Ga4 Sm9 (#87); r2SCAN meta-GGA; bulk resistivity at room temperature 223 μΩ-cm
Zr6Ti2Re (C2/m), spin-orbit: if heavy; Eliashberg theory (on r²SCAN's linear response, with PBEsol's spin-orbit correction); superconducting transition temperature from isotropic Eliashberg theory 9.8 K; anisotropic Eliashberg T_c (r2SCAN, with any spin-orbit correction) 10.2 K; electron-phonon coupling constant λ 1.00; ω_log (r2SCAN, with any SOC correction) 14.2 meV; γ (r2SCAN, with SOC correction if any) 53.03 mJ/(mol K²); clean-limit London penetration depth (r2SCAN, with any spin-orbit correction) 106 nm
Mg1 O3 Pd1(001) surface (#12); r²SCAN+rVV10 (remark: may be polar); surface energy γ 1.9 J/m2
LiSnMoF6 (P-31c), wavelength: 193; HSE06 with independent particles; HSE06 absorption coefficient at 193 nm 42.75 per μm; ion-clamped IPA dielectric constant computed on HSE06 bands 2.74; Abbe number from the HSE06 band structure 30.4
F1 O3 V2 (#63); r²SCAN+U; calculated electronic band gap 0.6 eV
Lu3 O6 Y1 (#146); HSE06 hybrid DFT; magnetic moment 0.0 μ_B/atom
Mo5 N4 S2 Si2 Te6 (#143); HSE06 hybrid DFT; calculated electronic band gap 1.5 eV
Al3 B1 S6 (#4); time-dependent r²SCAN; main EELS peak energy (TDDFT) 20.0 eV
Au1 Ga9 Hf1 Pt8 Ta8 (#157), temperature: 300; r2SCAN meta-GGA; maximum directional lattice thermal conductivity at 300 K from the Boltzmann transport equation with r2SCAN 19.33 W/m·K; κ_L (avg., isotopically pure, 300 K, r2SCAN-BTE) 19.22 W/m·K; four-phonon contribution to the total scattering rate of heat-carrying phonons at 300 K (BTE, r2SCAN) 3.0 %; Λ_50 at 300 K (phonon BTE, r2SCAN) 123.3 nm; κ_lat along the a axis at 300 K from the phonon Boltzmann equation in r2SCAN 18.98 W/m·K; lattice contribution to the thermal conductivity along b at 300 K (Boltzmann transport, r2SCAN meta-GGA) 18.98 W/m·K
Al1 Cu2 N1 Zr3 (#227); DFT (PBEsol); bulk elastic modulus 159 GPa
Ca1 Co2 Ru4 Sb7 Ta3 Ti1 V2 (#160); r2SCAN meta-GGA; shear modulus μ 60 GPa; Young's modulus (Y) 157 GPa
F2 O3 Ti2 (#71); r2SCAN meta-GGA; magnetic moment 0.0 μ_B/atom